DFT results

crystal & functional & shortest distance across the interface [angstrom] & interface dipole potential [eV] \\
\hline
R3̄m PtCoO₂(011̄2)/Pmn2₁ Cu₂HgSiSe₄(010) interface & r2SCAN+rVV10 & 2.05 & 0.396 \\
I4/m Zr₅Te₄(100)/F4̄3m ZnTe(110) interface & r2SCAN+rVV10 & 2.91 & -0.699 \\
Fd3̄m YPt₂(100)/Pnma Ca₂Sn(001) interface & r2SCAN+rVV10 & 2.58 & 1.54 \\
Fm3̄m Al(111)/I4̄2m Cu₂CdSnTe₄(101) interface, fit 4 & r2SCAN+rVV10 & 2.71 & -0.547 \\
Pnnm NiSb₂(101)/P6₃mc CdS(101̄0) interface & r2SCAN+rVV10 & 2.46 & -0.303 \\
Im3̄m V(110)/Fm3̄m Rb₂SnCl₆(111) interface, fit 3 & r2SCAN+rVV10 & 2.37 & 1.64 \\
I4/mmm Mn₂Au(110)/P6₃mc CuI(101̄0) interface & r2SCAN+rVV10 & 2.48 & 0.286 \\
P3̄m1 ZrTe₂(0001)/Fm3̄m BaSe(100) interface & r2SCAN+rVV10 & 3.71 & 0.637 \\
Immm Nb₃B₄(001)/P1̄ HfZrO₄(001) [baddeleyite (001)] interface & r2SCAN+rVV10 & 1.98 & -0.364 \\
P63/mmc AuSn(10-10) on I-42d ZnSnP2(101) & r2SCAN+rVV10 & 2.52 & -0.307 \\
Fm3̄m Rh(100)/F4̄3m InP(100) interface & r2SCAN+rVV10 & 2.27 & 1.10 \\
I4₁md NbP(101)/I4₁/amd ZrSiO₄(100) interface & r2SCAN+rVV10 & 2.09 & 0.126 \\
Pm-3m ScPd3(111) on Fm-3m HfO2(111) & r2SCAN+rVV10 & 2.00 & 0.536 \\
Fm3̄m Pt(110)/P2₁/c SrNb₂O₆(010) interface, fit 2 & r2SCAN+rVV10 & 1.98 & 0.955 \\
Fm3̄m Cu(100)/P6̄2m SrP(101̄0) interface & r2SCAN+rVV10 & 2.31 & 2.24 \\
Fm-3m Au(100) on Fm-3m RbF(100), fit 2 & r2SCAN+rVV10 & 3.07 & 1.55 \\